crystal & space group & theory & cell volume per atom [Å³/atom] \\
\hline
BeSbF5 & P1 & r2SCAN+rVV10 & 13.6 \\